gas-phase electron-impact dissociative ionization of LaCl3·THF to neutral LaCl3 + THF⁺, with 2 electrons outgoing (thf: tetrahydrofuran) was studied in B2GP-PLYP-D3(BJ)//ωB97X-D3(BJ) (remark: not checked against measurements), where its reaction threshold energy from thermochemistry at 0 K equals 10.82 eV. Within r2SCAN-D4//ωB97X-D3(BJ), the gas-phase dissociative electron attachment e⁻ + Zr(OMe)4(SMe2) → Zr(OMe)3(SMe2) + OCH3⁻ (remark: not checked against measurements) is found to have a reaction threshold energy from thermochemistry at 0 K of 3.19 eV.